Formula & Functional & Hf-H distance (new bond in the first product) [Å] & Hf-H Mayer bond order (new bond in the first product) & Hirshfeld charge on the Hf in the first product [e] & H-I distance (new bond in the second product) [Å] & H-I Mayer bond order (new bond in the second product) \\
\hline
gas-phase proton-transfer reaction HfH₃I + H₂ → HfH₄ + HI & ωB97X-D3(BJ) & 1.85 & 0.96 & 0.76 & 1.61 & 0.99 \\